DFT results

Task: estimate the PET-OMat-S (machine-learned potential) result for tetragonal RuIrGaAl [P4mm].
Answer: bulk elastic modulus 211 GPa

Task: estimate the PET-OMat-S (machine-learned potential) result for hexagonal ZrTi$_3$B$_8$ [P6/mmm].
Answer: bulk elastic modulus 243 GPa